First-principles data

crystal	system	functional	remark	result
V_O + N near the interface of a-ZrO2 on a-Al2O3	0.1 Å deep in a-Al2O3, measured from interface 1	HSE	one site in one model	net spin moment (charge state 0) 1 μB; length of the N atom's shortest bond, to Al (charge state 0) 1.887 Å; intrinsic atomic orbital (IAO) charge of the N atom (charge state 0) -0.75 e; largest Hirshfeld spin of one atom, on N (charge state 0) 0.72 μB
N_O substitutional defect near the Al2SiO5/GaN(0001) interface	0.8 Å into amorphous Al2SiO5 from interface 1, Ga face (0001) of GaN against Al2SiO5, site bonded to 2 Al + 1 Ga	HSE	one site in one model	net spin moment (charge state +2) 1 μB; length of the N atom's shortest bond, to O (charge state +2) 1.385 Å; intrinsic atomic orbital (IAO) charge of the N atom (charge state +2) -0.30 e; largest Hirshfeld spin of one atom, on N (charge state +2) 0.64 μB
O-vacancy defect near the HfO2(100) (orthorhombic)/SiO2 (amorphous) interface	2-coordinated site (all Si) in amorphous SiO2, 1.9 Å away from interface 1	HSE	one site in one model	net spin moment (charge state +1) 1 μB; shortest distance across the vacancy, Si-Si (charge state +1) 2.79 Å; largest Hirshfeld spin of one atom, on Si (charge state +1) 0.33 μB